With rMS-RPBEl, we obtain for Os3RuTa4 in C2 (remark: doubtful: it includes the strain energy of another functional's geometry) an energy of mixing from TaRu and TaOs in the Imma structure of -4.575 meV/atom. With rMS-RPBEl, we obtain for Ta4OsRu3 in C2 (remark: doubtful: it includes the strain energy of another functional's geometry) an energy of mixing from TaRu and TaOs in the Imma structure of -4.078 meV/atom.